Simulation summary

TiCl4 adsorbed on a clean amorphous Al2O3 surface, coverage 0.90 per nm², reacted: split into TiCl3 (on Al and O) and Cl (on Al), 1 Ti-Cl bond opened by rev-vdW-DF2//r2SCAN+rVV10 (remark: not checked against measurements; one small patch, and a learned potential made the glass; other products may be lower) -> adsorption energy of the reacted state relative to the gas-phase molecule (negative if exothermic) -2.70 eV
N2O on clean Pt(111), coverage 0.94 per nm², reacted: split into N2 (on Pt) and O (on Pt), 1 N-O bond opened by r2SCAN+rVV10 (remark: this method missed its lab check; other products may be lower) -> adsorption energy of the reacted state relative to the gas-phase molecule (negative if exothermic) -1.66 eV
SiH2I2 adsorbed on clean Ge(100)-(2×2), primitive cell, buckled dimers, coverage 0.78 per nm², reacted: split into SiH2I (on Ge) and I (on Ge), 1 I-Si bond opened by r2SCAN+rVV10 (remark: this method missed its lab check) -> adsorption energy of the reacted state relative to the gas-phase molecule (negative if exothermic) -2.36 eV
BuPO3H2 adsorbed on hydroxylated monoclinic ZrO2(-111), with 4.5 bridging OH per nm², coverage 0.75 per nm², reacted: split into C4H10PO3 (on Zr) and H (on O), 1 O-H bond opened by ωB97M-V//r2SCAN+rVV10 (remark: not checked against measurements; other products may be lower) -> adsorption energy of the reacted state relative to the gas-phase molecule (negative if exothermic) -2.97 eV
CF2/Si(100)-(2×1)-H (one H bonded to each dimer atom), coverage 0.85 per nm², reacted: CHF2 (with H from the surface, on Si) by ωB97M-V//r2SCAN+rVV10 (remark: not checked against measurements; other products may be lower) -> adsorption energy of the reacted state relative to the gas-phase molecule (negative if exothermic) -2.56 eV
AlMe3 adsorbed on bare rutile TiO2(110), coverage 0.87 per nm², reacted: split into AlCH3 (on O) and C2H6 (unbound), 2 Al-C bonds opened and 1 C-C bond formed by r2SCAN+rVV10 (remark: not checked against measurements; depends on the slab's thickness; counts from the monomer, though the vapour can be largely dimers; other products may be lower) -> adsorption energy of the reacted state relative to the gas-phase molecule (negative if exothermic) -3.46 eV
CF2(ads) on a-SiO2, Si-CH3 site density 4.1 /nm², coverage 0.69 per nm², reacted: CHF2 (with H from the surface, on C) by r2SCAN+rVV10 (remark: not checked against measurements; one small patch, and a learned potential made the glass; other products may be lower) -> adsorption energy of the reacted state relative to the gas-phase molecule (negative if exothermic) -2.80 eV
SiH3(NiPr2) adsorbed on bare Cu(111), coverage 1.14 per nm², reacted: split into SiC6H16N (on Cu) and H (on Cu), 1 Si-H bond opened by r2SCAN+rVV10 (remark: this method missed its lab check; other products may be lower) -> adsorption energy of the reacted state relative to the gas-phase molecule (negative if exothermic) -1.66 eV
SiH3 adsorbed on the Ir(111)(2×2)-O surface with O in fcc hollows at 1/4 ML, coverage 0.98 per nm², reacted: split into Si (on Ir and O), OH (with O from the surface, unbound) and 2 × H (on Ir), 3 Si-H bonds opened by rev-vdW-DF2 (remark: not checked against measurements; other products may be lower) -> adsorption energy of the reacted state relative to the gas-phase molecule (negative if exothermic) -5.75 eV
Ta(NMe2)5 adsorbed on bare C54-TiSi2(001), coverage 0.64 per nm², reacted: split into TaC8H24N4 (on Si and Ti) and C2H6N (on Ti), 1 Ta-N bond opened by optB88-vdW (remark: not checked against measurements; the thin slab distorts; the surface is metastable, as it has a lower form; other products may be lower) -> adsorption energy of the reacted state relative to the gas-phase molecule (negative if exothermic) -3.59 eV
CO2 on AlN(0001) with the top Al atoms 75% NH2- and 25% NH3-covered, coverage 1.00 per nm², reacted: CH2NO2 (with NH2 from the surface, on Al) by rev-vdW-DF2//r2SCAN+rVV10 (remark: not checked against measurements; the slab has an unscreened polarization field; other products may be lower) -> adsorption energy of the reacted state relative to the gas-phase molecule (negative if exothermic) -0.85 eV
H2S on clean Re(0001), coverage 0.95 per nm², reacted: split into S (on Re) and 2 × H (on Re), 2 S-H bonds opened by vdW-DF2 (remark: the same calculation in r2SCAN+rVV10 missed its lab check; other products may be lower) -> adsorption energy of the reacted state relative to the gas-phase molecule (negative if exothermic) -2.96 eV
InMe3 adsorbed on bare Mo(110), coverage 0.89 per nm², reacted: split into InCH3 (on Mo) and 2 × CH3 (on Mo), 2 In-C bonds opened by rev-vdW-DF2 (remark: the same calculation in r2SCAN+rVV10 missed its lab check; other products may be lower) -> adsorption energy of the reacted state relative to the gas-phase molecule (negative if exothermic) -4.01 eV
SiHCl3 on W(110) precovered with 0.5 ML O in threefold hollow sites, (2×1) cell, coverage 0.88 per nm², reacted: split into SiHCl2 (on O) and Cl (on W), 1 Si-Cl bond opened by r2SCAN+rVV10 (remark: not checked against measurements; other products may be lower) -> adsorption energy of the reacted state relative to the gas-phase molecule (negative if exothermic) -1.66 eV
HCOOH adsorbed on amorphous HfO2 with 6.7 OH per nm², coverage 0.84 per nm², reacted: split into CHO2 (on Hf) and H (on O), 1 O-H bond opened by ωB97M-V//r2SCAN+rVV10 (remark: not checked against measurements; one small patch, and a learned potential made the glass; other products may be lower) -> adsorption energy of the reacted state relative to the gas-phase molecule (negative if exothermic) -1.37 eV
Ta(NtBu)(NEt2)3 adsorbed on Ru(0001), with a full layer of H in fcc hollows, coverage 0.63 per nm², reacted: TaC16H40N4 (with H from the surface, unbound) by rev-vdW-DF2 (remark: not checked against measurements; other products may be lower) -> adsorption energy of the reacted state relative to the gas-phase molecule (negative if exothermic) -1.54 eV
HBr on unpassivated NiAl(110), coverage 1.08 per nm², reacted: split into Br (on Al and Ni) and H (on Ni), 1 Br-H bond opened by rev-vdW-DF2 (remark: the same calculation in r2SCAN+rVV10 missed its lab check; other products may be lower) -> adsorption energy of the reacted state relative to the gas-phase molecule (negative if exothermic) -1.60 eV
ZnEt2 adsorbed on fluorinated bixbyite In2O3(111), with 3.4 bridging F per nm², coverage 0.56 per nm², reacted: split into ZnC2H5 (on F and O) and C2H5 (on O), 1 Zn-C bond opened by r2SCAN+rVV10 (remark: not checked against measurements; electrons probably enter the slab's conduction band, so it's sensitive to the cell and method; other products may be lower) -> adsorption energy of the reacted state relative to the gas-phase molecule (negative if exothermic) -1.45 eV
trimethyl(pyrrolidino)silane adsorbed on bare θ-TaN(0001), ending in Ta, coverage 1.12 per nm², reacted: split into SiC6H14N (on Ta), CH2 (on Ta) and H (on Ta), 1 Si-C and 1 C-H bonds opened by rev-vdW-DF2 (remark: the same calculation in r2SCAN+rVV10 missed its lab check; the surface is metastable, as it has a lower form; other products may be lower) -> adsorption energy of the reacted state relative to the gas-phase molecule (negative if exothermic) -3.74 eV
H2S + clean bixbyite Y2O3(111) system, coverage 0.52 per nm², reacted: split into SH (on Y) and H (on O), 1 S-H bond opened by RPBE-D3//r2SCAN+rVV10 (remark: not checked against measurements; other products may be lower) -> adsorption energy of the reacted state relative to the gas-phase molecule (negative if exothermic) -2.28 eV
ClF3 adsorbed on Si0.5Ge0.5(100)-(2×1), with one H on each dimer atom, coverage 0.82 per nm², reacted: split into Cl (on Si) and 3 × F (on Si), 3 Cl-F bonds opened by HSE06-D3//r2SCAN+rVV10 (remark: not checked against measurements; one random arrangement of the alloy; other products may be lower) -> adsorption energy of the reacted state relative to the gas-phase molecule (negative if exothermic) -9.78 eV
SF6 adsorbed on bare RuAl(110), coverage 1.00 per nm², reacted: split into SF3 (on Ru), 2 × F (on Al and Ru) and F (on Al), 3 S-F bonds opened by rev-vdW-DF2 (remark: the same calculation in r2SCAN+rVV10 missed its lab check; other products may be lower) -> adsorption energy of the reacted state relative to the gas-phase molecule (negative if exothermic) -5.80 eV
RuCpEt(CO)2 adsorbed on amorphous Si3N4 with 4.3 NH2 and 4.3 NH per nm², coverage 0.86 per nm², reacted: 1 of its C on 1 N, 1 of its O on 1 Si, inserted into a surface bond, and in the surface 1 Si-N bond opened by RPBE-D3//r2SCAN+rVV10 (remark: not checked against measurements; one small patch, and a learned potential made the glass; the surface is metastable, as it has a lower form; other products may be lower) -> adsorption energy of the reacted state relative to the gas-phase molecule (negative if exothermic) -0.65 eV
In(NMe2)3 adsorbed on hydroxylated wurtzite ZnO(10-10), with 3.0 terminal OH, 3.0 bridging OH and 3.0 H2O per nm², coverage 0.75 per nm², reacted: InC6H20N3O (with H2O from the surface, on O and Zn) by r2SCAN+rVV10 (remark: not checked against measurements; counts from the monomer, though the vapour can be largely dimers; other products may be lower) -> adsorption energy of the reacted state relative to the gas-phase molecule (negative if exothermic) -2.71 eV
CF adsorbed on a bare CoSi2(111) slab with a Si-Co-Si surface trilayer, coverage 0.91 per nm², reacted: split into C (on Si) and F (on Si), 1 C-F bond opened by vdW-DF2 (remark: not checked against measurements; other products may be lower) -> adsorption energy of the reacted state relative to the gas-phase molecule (negative if exothermic) -4.73 eV